{"compound": "Ta2Mo2Co11Ni", "space_group": "Amm2", "method": "PBEsol", "magnetic moment [μB/atom]": 0.16}
{"compound": "MnCoPd3Ni3", "space_group": "P-4m2", "method": "PBEsol", "magnetic moment [μB/atom]": 1.05}
{"compound": "MnCoNi4Al4", "space_group": "P4mm", "method": "LAK", "magnetic moment [μB/atom]": 0.54}
{"compound": "NdTe", "space_group": "Fm-3m", "method": "HSE06", "magnetic moment [μB/atom]": 1.64}